Calculations on AgF (Fm-3m) (on the lattice of NaF) with PBEsol yield a mean distance to the nearest neighbour of 2.311 Å and a mean distance from the Ag site to its 6 nearest neighbours of 2.311 Å. With HSE06@PBE, we obtain for trigonal Zn₃SeTe₂ (P3m1, #156) a theoretical band gap of 1.3 eV.